Relaxed structures from a DFT study of Hf at the Σ17 (530)[001] symmetric tilt grain boundary in bcc Mo

They can include metastable forms and reference structures, such as a clean host or a free molecule. Learned potentials proposed many of the starting structures, and made any amorphous part.

A periodic cell (HfMo143), relaxed in r2SCAN with the first 24 atoms held:
144
Lattice="9.4523 0 0 4.7262 9.186 0 0 0 26.3686" pbc="T T T"
Mo 3.284 4.9 0.523
Mo 6.435 4.9 0.523
Mo 9.585 4.9 0.523
Mo 4.811 7.105 0.649
Mo 7.962 7.105 0.649
Mo 11.112 7.105 0.649
Mo 2.116 0.154 1.606
Mo 5.267 0.154 1.606
Mo 8.418 0.154 1.606
Mo 3.649 2.293 1.946
Mo 6.8 2.293 1.946
Mo 9.951 2.293 1.946
Mo 6.012 6.886 24.422
Mo 9.163 6.886 24.422
Mo 12.314 6.886 24.422
Mo 4.479 4.747 24.763
Mo 7.63 4.747 24.763
Mo 10.781 4.747 24.763
Mo 2.448 2.512 25.72
Mo 5.598 2.512 25.72
Mo 8.749 2.512 25.72
Mo 0.921 0.307 25.845
Mo 4.072 0.307 25.845
Mo 7.223 0.307 25.845
Mo 5.049 4.444 2.58
Mo 8.2 4.444 2.578
Mo 11.35 4.443 2.578
Mo 3.484 6.638 3.035
Mo 6.635 6.639 3.037
Mo 9.786 6.639 3.037
Mo 5.149 8.756 3.64
Mo 8.299 8.757 3.641
Mo 11.451 8.758 3.64
Mo 1.995 1.772 4.171
Mo 5.146 1.772 4.171
Mo 8.297 1.774 4.17
Mo 3.546 3.917 4.694
Mo 6.696 3.917 4.694
Mo 9.848 3.917 4.694
Mo 5.118 6.079 5.232
Mo 8.268 6.079 5.229
Mo 11.419 6.08 5.23
Mo 6.705 8.231 5.786
Mo 9.855 8.232 5.785
Mo 13.007 8.232 5.779
Mo 3.556 1.212 6.309
Mo 6.706 1.21 6.309
Mo 9.858 1.208 6.303
Mo 1.972 3.372 6.858
Mo 5.125 3.373 6.862
Mo 8.272 3.371 6.861
Mo 3.551 5.535 7.386
Mo 6.704 5.534 7.388
Mo 9.85 5.534 7.382
Mo 5.136 7.69 7.943
Mo 8.287 7.69 7.937
Mo 11.433 7.686 7.944
Mo 1.982 0.669 8.474
Mo 5.132 0.672 8.472
Mo 8.281 0.663 8.472
Mo 3.532 2.811 9.006
Mo 6.683 2.814 9.008
Mo 9.833 2.803 8.979
Mo 5.109 5.015 9.532
Mo 8.256 5.017 9.533
Mo 11.416 5.01 9.523
Mo 6.76 7.141 10.125
Mo 9.946 7.146 10.11
Mo 13.071 7.13 10.136
Mo 0.471 0.143 10.585
Mo 3.632 0.124 10.597
Mo 6.777 0.129 10.59
Mo 1.866 2.291 11.225
Mo 5.01 2.306 11.226
Mo 8.151 2.268 11.226
Mo 9.747 4.342 11.533
Mo 3.408 4.441 11.576
Mo 6.549 4.444 11.588
Mo 5.419 6.702 12.503
Hf 8.623 6.592 12.64
Mo 11.771 6.68 12.569
Mo 13.269 8.875 12.657
Mo 6.94 8.951 12.667
Mo 10.133 8.961 12.678
Mo 7.699 4.173 13.73
Mo 4.592 4.308 13.71
Mo 10.874 4.314 13.698
Mo 3.066 2.104 13.837
Mo 9.384 2.066 13.845
Mo 6.195 2.082 13.88
Mo 5.756 9.026 14.805
Mo 8.902 9.04 14.803
Mo 12.068 9.042 14.799
Mo 4.22 6.893 15.141
Mo 7.342 6.906 15.203
Mo 10.538 6.913 15.167
Mo 2.808 4.747 15.769
Mo 5.958 4.742 15.79
Mo 9.109 4.762 15.756
Mo 4.384 2.558 16.235
Mo 10.683 2.56 16.226
Mo 7.536 2.545 16.261
Mo 2.72 0.441 16.847
Mo 5.874 0.435 16.843
Mo 9.024 0.428 16.844
Mo 5.881 7.414 17.373
Mo 9.026 7.421 17.377
Mo 12.179 7.417 17.367
Mo 4.327 5.269 17.895
Mo 7.484 5.265 17.902
Mo 10.627 5.269 17.889
Mo 2.757 3.111 18.43
Mo 5.908 3.106 18.436
Mo 9.06 3.11 18.428
Mo 7.475 0.949 18.987
Mo 1.173 0.954 18.983
Mo 4.324 0.955 18.984
Mo 4.321 7.973 19.512
Mo 7.474 7.974 19.51
Mo 10.624 7.974 19.508
Mo 5.906 5.813 20.063
Mo 9.058 5.813 20.062
Mo 12.207 5.812 20.06
Mo 4.329 3.647 20.588
Mo 7.481 3.645 20.589
Mo 10.632 3.647 20.587
Mo 2.746 1.493 21.14
Mo 5.897 1.492 21.141
Mo 9.048 1.494 21.14
Mo 5.899 8.517 21.677
Mo 9.051 8.517 21.677
Mo 12.202 8.515 21.676
Mo 4.356 6.37 22.201
Mo 7.506 6.37 22.199
Mo 10.657 6.37 22.198
Mo 2.785 4.169 22.726
Mo 5.936 4.168 22.728
Mo 9.087 4.169 22.728
Mo 1.119 2.047 23.334
Mo 4.27 2.047 23.335
Mo 7.422 2.046 23.334
Mo 7.413 9.037 23.791
Mo 10.564 9.037 23.791
Mo 13.715 9.037 23.79

A periodic cell (HfMo143), relaxed in r2SCAN with the first 24 atoms held:
144
Lattice="9.4523 0 0 4.7262 9.186 0 0 0 26.3686" pbc="T T T"
Mo 3.284 4.9 0.523
Mo 6.435 4.9 0.523
Mo 9.585 4.9 0.523
Mo 4.811 7.105 0.649
Mo 7.962 7.105 0.649
Mo 11.112 7.105 0.649
Mo 2.116 0.154 1.606
Mo 5.267 0.154 1.606
Mo 8.418 0.154 1.606
Mo 3.649 2.293 1.946
Mo 6.8 2.293 1.946
Mo 9.951 2.293 1.946
Mo 6.012 6.886 24.422
Mo 9.163 6.886 24.422
Mo 12.314 6.886 24.422
Mo 4.479 4.747 24.763
Mo 7.63 4.747 24.763
Mo 10.781 4.747 24.763
Mo 2.448 2.512 25.72
Mo 5.598 2.512 25.72
Mo 8.749 2.512 25.72
Mo 0.921 0.307 25.845
Mo 4.072 0.307 25.845
Mo 7.223 0.307 25.845
Mo 5.05 4.423 2.576
Mo 8.2 4.424 2.578
Mo 11.352 4.425 2.578
Mo 3.484 6.617 3.035
Mo 6.636 6.619 3.032
Mo 9.786 6.617 3.036
Mo 5.144 8.73 3.636
Mo 8.295 8.728 3.635
Mo 11.445 8.729 3.636
Mo 1.99 1.742 4.176
Mo 5.141 1.743 4.179
Mo 8.292 1.743 4.178
Mo 3.538 3.88 4.701
Mo 6.691 3.881 4.694
Mo 9.842 3.881 4.7
Mo 5.109 6.029 5.219
Mo 8.261 6.032 5.229
Mo 11.411 6.035 5.228
Mo 6.698 8.182 5.778
Mo 9.848 8.184 5.779
Mo 12.998 8.182 5.776
Mo 3.542 1.161 6.306
Mo 6.693 1.164 6.308
Mo 9.848 1.162 6.303
Mo 1.959 3.318 6.872
Mo 5.109 3.317 6.878
Mo 8.265 3.315 6.877
Mo 3.534 5.474 7.396
Mo 6.69 5.467 7.389
Mo 9.84 5.474 7.394
Mo 5.124 7.6 7.892
Mo 8.276 7.613 7.923
Mo 11.426 7.612 7.929
Mo 1.98 0.614 8.466
Mo 5.126 0.609 8.464
Mo 8.267 0.608 8.455
Mo 3.511 2.741 9.028
Mo 6.657 2.738 9.031
Mo 9.787 2.739 9.019
Mo 5.075 4.936 9.539
Mo 8.225 4.927 9.546
Mo 11.371 4.909 9.557
Mo 6.777 7.029 10.114
Mo 9.926 7.071 10.124
Mo 13.068 7.061 10.13
Mo 3.66 0.019 10.543
Mo 6.793 0.04 10.54
Mo 5.178 9.112 10.474
Mo 4.931 2.225 11.309
Mo 8.062 2.201 11.331
Hf 1.714 2.099 11.504
Mo 3.377 4.433 11.604
Mo 6.497 4.38 11.588
Mo 9.637 4.422 11.616
Mo 8.631 6.631 12.6
Mo 5.458 6.653 12.586
Mo 11.762 6.686 12.557
Mo 13.458 8.918 12.639
Mo 7.168 8.731 12.657
Mo 10.258 8.876 12.651
Mo 4.532 4.316 13.744
Mo 7.666 4.329 13.74
Mo 10.843 4.344 13.744
Mo 6.078 2.167 13.999
Mo 2.965 2.182 14.098
Mo 9.195 2.209 14.07
Mo 12.107 9.138 14.733
Mo 5.809 9.181 14.706
Mo 8.957 9.13 14.757
Mo 4.263 6.986 15.127
Mo 10.562 6.977 15.142
Mo 7.408 6.966 15.162
Mo 5.958 4.839 15.787
Mo 2.813 4.853 15.798
Mo 9.109 4.855 15.791
Mo 4.377 2.627 16.281
Mo 7.528 2.629 16.278
Mo 10.684 2.644 16.289
Mo 2.746 0.484 16.835
Mo 5.905 0.488 16.83
Mo 9.059 0.489 16.817
Mo 5.893 7.506 17.349
Mo 9.047 7.501 17.368
Mo 12.198 7.504 17.358
Mo 4.342 5.343 17.9
Mo 7.492 5.339 17.903
Mo 10.642 5.344 17.902
Mo 2.768 3.167 18.442
Mo 5.922 3.167 18.443
Mo 9.07 3.167 18.438
Mo 1.182 1.006 18.987
Mo 4.334 1.006 18.989
Mo 7.486 1.005 18.986
Mo 4.334 8.027 19.507
Mo 7.484 8.026 19.51
Mo 10.637 8.027 19.509
Mo 5.917 5.869 20.06
Mo 9.067 5.865 20.063
Mo 12.218 5.866 20.062
Mo 4.339 3.692 20.591
Mo 7.489 3.69 20.59
Mo 10.639 3.691 20.592
Mo 2.754 1.529 21.145
Mo 5.905 1.528 21.147
Mo 9.056 1.529 21.144
Mo 5.904 8.551 21.678
Mo 9.055 8.55 21.678
Mo 12.206 8.551 21.675
Mo 4.362 6.399 22.201
Mo 7.511 6.398 22.2
Mo 10.663 6.399 22.201
Mo 2.789 4.194 22.724
Mo 5.939 4.194 22.724
Mo 9.09 4.194 22.725
Mo 1.118 2.066 23.335
Mo 4.269 2.066 23.335
Mo 7.419 2.066 23.335
Mo 7.414 9.053 23.791
Mo 10.564 9.053 23.793
Mo 13.715 9.054 23.79

A periodic cell (HfMo143), relaxed in r2SCAN with the first 24 atoms held:
144
Lattice="9.4523 0 0 4.7262 9.186 0 0 0 26.3686" pbc="T T T"
Mo 3.284 4.9 0.523
Mo 6.435 4.9 0.523
Mo 9.585 4.9 0.523
Mo 4.811 7.105 0.649
Mo 7.962 7.105 0.649
Mo 11.112 7.105 0.649
Mo 2.116 0.154 1.606
Mo 5.267 0.154 1.606
Mo 8.418 0.154 1.606
Mo 3.649 2.293 1.946
Mo 6.8 2.293 1.946
Mo 9.951 2.293 1.946
Mo 6.012 6.886 24.422
Mo 9.163 6.886 24.422
Mo 12.314 6.886 24.422
Mo 4.479 4.747 24.763
Mo 7.63 4.747 24.763
Mo 10.781 4.747 24.763
Mo 2.448 2.512 25.72
Mo 5.598 2.512 25.72
Mo 8.749 2.512 25.72
Mo 0.921 0.307 25.845
Mo 4.072 0.307 25.845
Mo 7.223 0.307 25.845
Mo 5.047 4.441 2.579
Mo 8.198 4.44 2.577
Mo 11.349 4.439 2.578
Mo 3.484 6.637 3.043
Mo 6.636 6.638 3.043
Mo 9.784 6.635 3.037
Mo 5.145 8.752 3.638
Mo 8.297 8.754 3.644
Mo 11.446 8.753 3.644
Mo 1.99 1.762 4.175
Mo 5.141 1.768 4.175
Mo 8.29 1.763 4.174
Mo 3.54 3.912 4.693
Mo 6.691 3.911 4.694
Mo 9.841 3.91 4.696
Mo 5.112 6.074 5.234
Mo 8.262 6.071 5.225
Mo 11.411 6.071 5.225
Mo 6.701 8.222 5.797
Mo 9.848 8.223 5.783
Mo 12.996 8.225 5.795
Mo 3.551 1.211 6.312
Mo 6.7 1.208 6.313
Mo 9.85 1.197 6.31
Mo 1.962 3.357 6.851
Mo 5.114 3.362 6.865
Mo 8.265 3.354 6.853
Mo 3.548 5.524 7.383
Mo 6.691 5.523 7.385
Mo 9.846 5.531 7.395
Mo 5.128 7.678 7.947
Mo 8.264 7.688 7.926
Mo 11.455 7.684 7.921
Mo 5.121 0.644 8.491
Mo 1.968 0.659 8.483
Mo 8.274 0.657 8.488
Mo 3.516 2.819 9.003
Mo 6.671 2.808 9.006
Mo 9.821 2.781 8.999
Mo 11.422 4.94 9.505
Mo 5.094 5.005 9.535
Mo 8.218 4.95 9.512
Mo 6.758 7.114 10.148
Hf 9.913 7.1 10.244
Mo 13.069 7.118 10.152
Mo 0.475 0.115 10.601
Mo 3.598 0.182 10.623
Mo 6.793 0.162 10.627
Mo 5.007 2.309 11.241
Mo 1.853 2.268 11.252
Mo 8.153 2.266 11.259
Mo 3.393 4.429 11.583
Mo 6.539 4.428 11.581
Mo 9.686 4.388 11.567
Mo 5.483 6.671 12.563
Mo 11.817 6.66 12.665
Mo 6.967 8.853 12.675
Mo 10.102 8.908 12.677
Mo 13.288 8.872 12.674
Mo 8.648 6.624 12.825
Mo 4.578 4.29 13.714
Mo 7.718 4.264 13.722
Mo 10.872 4.289 13.705
Mo 3.059 2.083 13.839
Mo 6.189 2.088 13.881
Mo 9.354 2.093 13.869
Mo 5.777 9.052 14.8
Mo 8.927 9.072 14.822
Mo 12.08 9.064 14.805
Mo 4.239 6.91 15.148
Mo 7.389 6.912 15.161
Mo 10.542 6.92 15.159
Mo 2.818 4.762 15.759
Mo 5.969 4.76 15.777
Mo 9.121 4.766 15.766
Mo 4.387 2.572 16.24
Mo 7.541 2.567 16.246
Mo 10.689 2.571 16.233
Mo 2.731 0.442 16.845
Mo 5.885 0.444 16.846
Mo 9.034 0.443 16.841
Mo 5.884 7.428 17.376
Mo 9.04 7.43 17.377
Mo 12.19 7.428 17.37
Mo 4.336 5.282 17.892
Mo 7.489 5.281 17.894
Mo 10.641 5.283 17.89
Mo 2.764 3.121 18.426
Mo 5.915 3.119 18.431
Mo 9.066 3.121 18.428
Mo 1.179 0.966 18.985
Mo 4.331 0.966 18.987
Mo 7.483 0.964 18.985
Mo 4.33 7.982 19.507
Mo 7.479 7.983 19.511
Mo 10.633 7.984 19.512
Mo 5.912 5.82 20.064
Mo 9.064 5.821 20.062
Mo 12.214 5.821 20.061
Mo 4.335 3.656 20.586
Mo 7.486 3.655 20.587
Mo 10.637 3.656 20.585
Mo 2.751 1.5 21.14
Mo 5.902 1.5 21.142
Mo 9.053 1.499 21.138
Mo 5.903 8.523 21.677
Mo 9.054 8.523 21.676
Mo 12.205 8.523 21.676
Mo 4.36 6.376 22.198
Mo 7.511 6.375 22.2
Mo 10.661 6.375 22.199
Mo 2.788 4.173 22.726
Mo 5.939 4.173 22.727
Mo 9.09 4.173 22.726
Mo 1.122 2.051 23.334
Mo 4.273 2.051 23.334
Mo 7.423 2.051 23.334
Mo 7.415 9.04 23.79
Mo 10.566 9.04 23.791
Mo 13.716 9.041 23.789

A periodic cell (HfMo143), relaxed in r2SCAN with the first 24 atoms held:
144
Lattice="9.4523 0 0 4.7262 9.186 0 0 0 26.3686" pbc="T T T"
Mo 3.284 4.9 0.523
Mo 6.435 4.9 0.523
Mo 9.585 4.9 0.523
Mo 4.811 7.105 0.649
Mo 7.962 7.105 0.649
Mo 11.112 7.105 0.649
Mo 2.116 0.154 1.606
Mo 5.267 0.154 1.606
Mo 8.418 0.154 1.606
Mo 3.649 2.293 1.946
Mo 6.8 2.293 1.946
Mo 9.951 2.293 1.946
Mo 6.012 6.886 24.422
Mo 9.163 6.886 24.422
Mo 12.314 6.886 24.422
Mo 4.479 4.747 24.763
Mo 7.63 4.747 24.763
Mo 10.781 4.747 24.763
Mo 2.448 2.512 25.72
Mo 5.598 2.512 25.72
Mo 8.749 2.512 25.72
Mo 0.921 0.307 25.845
Mo 4.072 0.307 25.845
Mo 7.223 0.307 25.845
Mo 8.197 4.45 2.58
Mo 11.347 4.447 2.577
Mo 5.046 4.451 2.581
Mo 3.478 6.645 3.038
Mo 6.63 6.645 3.033
Mo 9.781 6.645 3.037
Mo 5.143 8.762 3.645
Mo 8.294 8.762 3.644
Mo 11.445 8.766 3.644
Mo 1.991 1.778 4.17
Mo 5.141 1.781 4.171
Mo 8.293 1.782 4.171
Mo 3.538 3.923 4.69
Mo 6.69 3.929 4.699
Mo 9.84 3.924 4.691
Mo 5.112 6.088 5.238
Mo 8.265 6.087 5.236
Mo 11.414 6.089 5.223
Mo 6.697 8.242 5.787
Mo 9.849 8.253 5.785
Mo 12.999 8.254 5.784
Mo 3.547 1.223 6.307
Mo 6.698 1.23 6.314
Mo 9.848 1.223 6.308
Mo 1.962 3.378 6.861
Mo 5.115 3.386 6.865
Mo 8.259 3.385 6.866
Mo 3.56 5.56 7.356
Mo 6.689 5.552 7.396
Mo 9.814 5.56 7.356
Mo 5.124 7.709 7.945
Mo 8.266 7.709 7.94
Mo 11.42 7.71 7.944
Mo 1.969 0.677 8.485
Mo 5.119 0.697 8.48
Mo 8.27 0.695 8.483
Mo 3.546 2.799 9.011
Mo 6.671 2.835 9.016
Mo 9.797 2.799 9.012
Mo 5.095 5.027 9.549
Hf 11.394 5.023 9.55
Mo 8.243 5.027 9.554
Mo 6.751 7.149 10.139
Mo 9.867 7.207 10.142
Mo 13.084 7.193 10.143
Mo 0.464 0.149 10.606
Mo 3.613 0.149 10.601
Mo 6.763 0.17 10.607
Mo 1.859 2.309 11.264
Mo 5.012 2.301 11.259
Mo 8.159 2.302 11.254
Mo 3.431 4.451 11.649
Mo 6.541 4.458 11.597
Mo 9.656 4.457 11.648
Mo 5.398 6.69 12.506
Mo 8.534 6.697 12.504
Mo 11.69 6.692 12.492
Mo 6.954 8.881 12.667
Mo 10.107 8.88 12.672
Mo 13.256 8.888 12.673
Mo 4.629 4.245 13.739
Mo 7.758 4.272 13.723
Mo 10.93 4.269 13.731
Mo 6.23 2.07 13.838
Mo 3.069 2.076 13.857
Mo 9.369 2.076 13.863
Mo 5.754 9.014 14.799
Mo 8.907 9.014 14.802
Mo 12.059 9.008 14.801
Mo 4.231 6.87 15.126
Mo 7.383 6.875 15.131
Mo 10.53 6.87 15.131
Mo 2.838 4.719 15.792
Mo 5.993 4.724 15.796
Mo 9.139 4.722 15.787
Mo 4.399 2.524 16.243
Mo 7.551 2.525 16.236
Mo 10.701 2.528 16.24
Mo 2.728 0.408 16.84
Mo 5.879 0.408 16.84
Mo 9.03 0.408 16.839
Mo 5.884 7.396 17.365
Mo 9.037 7.394 17.366
Mo 12.187 7.393 17.365
Mo 7.493 5.249 17.891
Mo 10.644 5.25 17.894
Mo 4.344 5.251 17.895
Mo 2.77 3.086 18.434
Mo 5.921 3.086 18.435
Mo 9.071 3.087 18.432
Mo 1.183 0.934 18.982
Mo 4.334 0.933 18.983
Mo 7.485 0.934 18.982
Mo 4.332 7.956 19.504
Mo 7.483 7.955 19.504
Mo 10.634 7.956 19.504
Mo 5.917 5.799 20.061
Mo 9.067 5.799 20.062
Mo 12.218 5.799 20.062
Mo 4.338 3.633 20.586
Mo 7.489 3.633 20.585
Mo 10.64 3.633 20.587
Mo 2.753 1.48 21.14
Mo 5.904 1.48 21.14
Mo 9.054 1.48 21.139
Mo 5.906 8.506 21.675
Mo 9.057 8.506 21.675
Mo 12.207 8.505 21.675
Mo 4.359 6.361 22.196
Mo 7.51 6.36 22.197
Mo 10.66 6.361 22.196
Mo 2.789 4.161 22.728
Mo 5.94 4.161 22.728
Mo 9.091 4.16 22.728
Mo 1.124 2.042 23.334
Mo 4.274 2.042 23.334
Mo 7.425 2.042 23.334
Mo 7.417 9.031 23.789
Mo 10.568 9.032 23.789
Mo 13.718 9.032 23.789

A periodic cell (HfMo143), relaxed in r2SCAN with the first 24 atoms held:
144
Lattice="9.4523 0 0 4.7262 9.186 0 0 0 26.3686" pbc="T T T"
Mo 3.284 4.9 0.523
Mo 6.435 4.9 0.523
Mo 9.585 4.9 0.523
Mo 4.811 7.105 0.649
Mo 7.962 7.105 0.649
Mo 11.112 7.105 0.649
Mo 2.116 0.154 1.606
Mo 5.267 0.154 1.606
Mo 8.418 0.154 1.606
Mo 3.649 2.293 1.946
Mo 6.8 2.293 1.946
Mo 9.951 2.293 1.946
Mo 6.012 6.886 24.422
Mo 9.163 6.886 24.422
Mo 12.314 6.886 24.422
Mo 4.479 4.747 24.763
Mo 7.63 4.747 24.763
Mo 10.781 4.747 24.763
Mo 2.448 2.512 25.72
Mo 5.598 2.512 25.72
Mo 8.749 2.512 25.72
Mo 0.921 0.307 25.845
Mo 4.072 0.307 25.845
Mo 7.223 0.307 25.845
Mo 5.047 4.446 2.576
Mo 8.198 4.445 2.578
Mo 11.348 4.446 2.578
Mo 3.482 6.641 3.037
Mo 6.634 6.64 3.037
Mo 9.784 6.642 3.037
Mo 5.146 8.758 3.641
Mo 8.297 8.761 3.644
Mo 11.449 8.762 3.644
Mo 1.993 1.776 4.174
Mo 5.146 1.776 4.17
Mo 8.296 1.775 4.173
Mo 3.542 3.918 4.695
Mo 6.694 3.919 4.696
Mo 9.844 3.922 4.696
Mo 5.114 6.081 5.23
Mo 8.265 6.083 5.229
Mo 11.416 6.083 5.228
Mo 6.7 8.232 5.779
Mo 9.851 8.238 5.788
Mo 13.003 8.233 5.781
Mo 3.548 1.214 6.314
Mo 6.702 1.216 6.315
Mo 9.851 1.216 6.305
Mo 1.969 3.387 6.861
Mo 5.119 3.375 6.867
Mo 8.27 3.384 6.863
Mo 3.543 5.539 7.383
Mo 6.694 5.539 7.385
Mo 9.846 5.546 7.391
Mo 5.131 7.692 7.945
Mo 8.284 7.694 7.941
Mo 11.43 7.694 7.94
Mo 2.003 0.684 8.444
Mo 5.126 0.672 8.483
Mo 8.262 0.68 8.453
Mo 3.535 2.823 9.003
Mo 6.677 2.82 9.008
Mo 9.833 2.824 9.005
Mo 5.098 5.007 9.539
Mo 8.246 5.024 9.535
Mo 11.401 5.028 9.533
Mo 6.785 7.105 10.134
Mo 9.912 7.142 10.143
Mo 13.031 7.098 10.139
Mo 3.621 0.145 10.608
Mo 6.768 0.142 10.602
Hf 0.469 0.151 10.63
Mo 5.022 2.288 11.247
Mo 8.139 2.332 11.248
Mo 1.914 2.358 11.246
Mo 3.401 4.43 11.587
Mo 6.546 4.432 11.591
Mo 9.699 4.452 11.581
Mo 8.588 6.671 12.532
Mo 5.444 6.681 12.553
Mo 11.743 6.668 12.568
Mo 7.031 8.865 12.721
Mo 10.124 8.874 12.666
Mo 13.208 8.853 12.727
Mo 4.603 4.294 13.716
Mo 7.745 4.294 13.72
Mo 10.892 4.282 13.714
Mo 9.385 2.073 13.771
Mo 3.078 2.094 13.852
Mo 6.221 2.088 13.858
Mo 5.759 9.031 14.803
Mo 8.922 9.031 14.799
Mo 12.05 9.026 14.817
Mo 10.53 6.881 15.149
Mo 4.236 6.885 15.154
Mo 7.386 6.883 15.154
Mo 2.829 4.74 15.775
Mo 5.98 4.739 15.78
Mo 9.13 4.73 15.776
Mo 4.391 2.548 16.233
Mo 7.544 2.542 16.229
Mo 10.694 2.542 16.227
Mo 2.725 0.422 16.837
Mo 9.029 0.42 16.839
Mo 5.869 0.426 16.855
Mo 5.883 7.409 17.371
Mo 9.032 7.405 17.368
Mo 12.183 7.407 17.372
Mo 4.337 5.261 17.893
Mo 7.489 5.26 17.894
Mo 10.639 5.259 17.892
Mo 2.764 3.099 18.427
Mo 5.915 3.103 18.431
Mo 9.066 3.098 18.428
Mo 1.18 0.947 18.981
Mo 4.33 0.945 18.98
Mo 7.482 0.947 18.981
Mo 4.327 7.967 19.507
Mo 7.479 7.967 19.506
Mo 10.629 7.965 19.511
Mo 5.912 5.808 20.061
Mo 9.063 5.807 20.061
Mo 12.213 5.807 20.061
Mo 4.333 3.64 20.585
Mo 7.485 3.641 20.585
Mo 10.635 3.641 20.584
Mo 2.748 1.489 21.139
Mo 5.9 1.488 21.139
Mo 9.051 1.488 21.139
Mo 5.903 8.512 21.675
Mo 9.054 8.513 21.674
Mo 12.204 8.512 21.674
Mo 4.358 6.366 22.197
Mo 7.509 6.366 22.197
Mo 10.659 6.366 22.198
Mo 2.788 4.166 22.727
Mo 5.938 4.166 22.727
Mo 9.089 4.166 22.727
Mo 1.123 2.045 23.332
Mo 4.272 2.045 23.333
Mo 7.424 2.045 23.333
Mo 7.415 9.035 23.79
Mo 10.566 9.035 23.789
Mo 13.717 9.036 23.79

A periodic cell (HfMo143), relaxed in r2SCAN with the first 24 atoms held:
144
Lattice="9.4523 0 0 4.7262 9.186 0 0 0 26.3686" pbc="T T T"
Mo 3.284 4.9 0.523
Mo 6.435 4.9 0.523
Mo 9.585 4.9 0.523
Mo 4.811 7.105 0.649
Mo 7.962 7.105 0.649
Mo 11.112 7.105 0.649
Mo 2.116 0.154 1.606
Mo 5.267 0.154 1.606
Mo 8.418 0.154 1.606
Mo 3.649 2.293 1.946
Mo 6.8 2.293 1.946
Mo 9.951 2.293 1.946
Mo 6.012 6.886 24.422
Mo 9.163 6.886 24.422
Mo 12.314 6.886 24.422
Mo 4.479 4.747 24.763
Mo 7.63 4.747 24.763
Mo 10.781 4.747 24.763
Mo 2.448 2.512 25.72
Mo 5.598 2.512 25.72
Mo 8.749 2.512 25.72
Mo 0.921 0.307 25.845
Mo 4.072 0.307 25.845
Mo 7.223 0.307 25.845
Mo 5.045 4.451 2.573
Mo 8.196 4.452 2.577
Mo 11.347 4.452 2.578
Mo 3.478 6.649 3.035
Mo 6.627 6.648 3.035
Mo 9.779 6.65 3.037
Mo 5.145 8.772 3.642
Mo 8.296 8.771 3.642
Mo 11.447 8.771 3.642
Mo 1.992 1.788 4.171
Mo 5.143 1.79 4.17
Mo 8.294 1.788 4.17
Mo 3.539 3.937 4.694
Mo 6.691 3.938 4.696
Mo 9.842 3.935 4.692
Mo 5.113 6.099 5.223
Mo 8.265 6.099 5.227
Mo 11.414 6.099 5.228
Mo 6.698 8.253 5.783
Mo 9.848 8.258 5.783
Mo 12.999 8.255 5.783
Mo 3.547 1.24 6.307
Mo 6.699 1.24 6.307
Mo 9.849 1.241 6.311
Mo 1.962 3.398 6.857
Mo 5.114 3.403 6.864
Mo 8.265 3.397 6.857
Mo 3.537 5.565 7.39
Mo 6.692 5.563 7.389
Mo 9.842 5.564 7.379
Mo 5.123 7.721 7.94
Mo 8.273 7.731 7.935
Mo 11.425 7.73 7.936
Mo 1.97 0.702 8.468
Mo 5.12 0.709 8.474
Mo 8.273 0.704 8.469
Mo 3.525 2.857 9.004
Mo 6.67 2.854 9.003
Mo 9.825 2.86 9.02
Mo 5.102 5.043 9.542
Mo 8.227 5.048 9.505
Mo 11.418 5.05 9.513
Mo 6.736 7.179 10.111
Mo 9.895 7.191 10.107
Mo 13.05 7.179 10.113
Mo 0.455 0.179 10.595
Mo 3.603 0.202 10.585
Mo 6.758 0.197 10.585
Mo 1.906 2.292 11.228
Mo 5.02 2.329 11.242
Mo 8.148 2.287 11.238
Mo 3.416 4.489 11.604
Mo 6.559 4.483 11.604
Hf 9.715 4.523 11.659
Mo 11.656 6.749 12.411
Mo 8.411 6.8 12.434
Mo 5.336 6.695 12.45
Mo 6.931 8.877 12.659
Mo 10.089 8.9 12.65
Mo 13.243 8.875 12.664
Mo 4.651 4.254 13.722
Mo 6.227 2.071 13.828
Mo 9.367 2.085 13.833
Mo 11.058 4.229 13.791
Mo 7.739 4.278 13.761
Mo 3.079 2.058 13.851
Mo 5.734 9.011 14.797
Mo 8.896 8.996 14.793
Mo 12.038 8.993 14.794
Mo 4.209 6.847 15.119
Mo 10.499 6.836 15.068
Mo 7.357 6.864 15.126
Mo 2.85 4.686 15.825
Mo 5.982 4.702 15.803
Mo 9.14 4.689 15.801
Mo 4.402 2.502 16.246
Mo 7.546 2.503 16.245
Mo 10.693 2.502 16.256
Mo 2.72 0.391 16.839
Mo 5.872 0.381 16.834
Mo 9.02 0.39 16.837
Mo 5.879 7.382 17.362
Mo 9.032 7.375 17.354
Mo 12.179 7.371 17.354
Mo 4.353 5.24 17.913
Mo 7.497 5.237 17.895
Mo 10.642 5.237 17.893
Mo 2.768 3.067 18.443
Mo 5.921 3.066 18.435
Mo 9.068 3.067 18.439
Mo 1.181 0.916 18.984
Mo 4.332 0.915 18.981
Mo 7.482 0.916 18.981
Mo 4.33 7.946 19.505
Mo 7.482 7.944 19.503
Mo 10.632 7.942 19.502
Mo 5.913 5.787 20.062
Mo 9.064 5.788 20.061
Mo 12.214 5.788 20.063
Mo 4.338 3.619 20.592
Mo 7.488 3.621 20.587
Mo 10.639 3.622 20.587
Mo 2.752 1.469 21.141
Mo 5.903 1.469 21.139
Mo 9.054 1.47 21.141
Mo 5.905 8.496 21.674
Mo 9.056 8.496 21.674
Mo 12.207 8.496 21.674
Mo 4.359 6.354 22.196
Mo 7.511 6.354 22.197
Mo 10.661 6.354 22.197
Mo 2.788 4.154 22.729
Mo 5.939 4.154 22.729
Mo 9.09 4.154 22.73
Mo 1.123 2.037 23.335
Mo 4.275 2.036 23.337
Mo 7.425 2.036 23.335
Mo 7.417 9.028 23.791
Mo 10.568 9.028 23.79
Mo 13.718 9.028 23.79
